Simulation summary

r2SCAN meta-GGA gives the (100) surface of Hf2N2O (space group C2/m) (17.7 Å film) an average nearest-neighbor distance of 2.089 Å, a vertical distance between the film's topmost and bottommost nuclei of 16.41 Å and a smallest interatomic separation of 1.963 Å. PBEsol+D3(BJ) predicts that BiGaSr (110) (space group No. 62) (slab thickness = 8.4 Å) (remark: doubtful: it includes the strain energy of another functional's geometry) has a surface energy γ of 0.79 J m-2. DFT-LDA gives Nb replacing Ti in Rh₆Ti₂B (space group No. 225) (1/8 substitution) (remark: doubtful: it includes the strain energy of another functional's geometry) a substitutional energy of 0.64 eV. SCAN+rVV10 predicts that TiHfGe (space group No. 129) has a density of states N(E) averaged over approximately E_F ± 0.4 eV of 0.737 states/eV per atom. EAM (force field) predicts that CoPt5Cu4 (space group P4/mmm) (remark: without LO-TO splitting) has a highest-frequency Γ mode without LO–TO splitting of 243 cm^-1. HSE06 hybrid DFT gives Ga₃NP₂ (010) (space group No. 44) (slab thickness = 16.4 Å) an average nearest-neighbor distance of 2.098 Å, a vertical distance between the film's topmost and bottommost nuclei of 15.03 Å and a smallest interatomic separation of 1.932 Å. DFT (PBEsol) predicts that Al₃Cu₂CoZrSc₂ (010) (space group No. 38) (slab thickness = 11.3 Å) has a surface energy γ of 1.67 J m-2. r2SCAN meta-GGA gives Fr₃OI (101̄0) (space group No. 194) (slab thickness = 7.0 Å) a surface energy γ of 0.09 J m-2.